DFT results

r2SCAN+SOC run on hexagonal CsZnAs(11-20) surface (P-6m2, hexagonal), t_film = 8.4 Å finished: surface energy γ = 0.33 J/m²
HSE06 run on orthorhombic BaSr2RhO5(0 1 0) surface (Immm, orthorhombic), t_film = 5.9 Å (remark: doubtful: it includes the strain energy of another functional's geometry) finished: surface energy γ = 1.16 J/m²
r2SCAN run on MnFeNiGa (F-43m), (110) surface, 6.0 Å film (remark: doubtful: it includes the strain energy of another functional's geometry) finished: surface energy γ = 1.89 J/m²
PBEsol run on fergusonite LuNbO4(1 1 0) surface (C2/c, monoclinic), t_film = 14.0 Å finished: surface energy γ = 1.14 J/m²
r2SCAN+D3(BJ)+SOC run on rhombohedral Hf2NbMoC4(11-20) surface (R3m, rhombohedral), t_film = 8.0 Å (remark: doubtful: it includes the strain energy of another functional's geometry) finished: surface energy γ = 3.58 J/m²
r2SCAN run on tetragonal Pb4SnSSe4(1 0 0) surface (I4/m, tetragonal), t_film = 19.1 Å finished: surface energy γ = 0.29 J/m²
N12 run on Ta5Mo (Cmmm), (010) surface, 13.8 Å film finished: surface energy γ = 2.83 J/m²
EAM (force field) run on tetragonal Zr2Ni2Au(1 0 0) surface (P4/mbm, tetragonal), t_film = 10.4 Å finished: surface energy γ = 1.72 J/m²